{"compound": "Zr₃PtNiAgAl₃", "space_group": "P6̄2m, #189", "method": "DFT-LDA", "density of states within about 0.4 eV of the Fermi level [states/eV per atom]": 0.572}
{"compound": "Pb₂Sn₂STe₃", "space_group": "P4/mmm, #123", "method": "GGA-PBEsol", "bulk modulus [GPa]": 48}
{"compound": "In₂Ga₄AlSb₇", "space_group": "R3m, #160", "system": "+1.5% equibiaxial strain in (112̄0)", "method": "r²SCAN", "strain normal to the (11-20) plane [%]": -0.815}
{"compound": "CuNCO", "space_group": "Cm", "system": "+3.6% uniaxial strain along [010], other dimensions held", "method": "r2SCAN+rVV10", "remark": "doubtful", "hole mass (harmonic mean over directions) [m_e]": 3.191}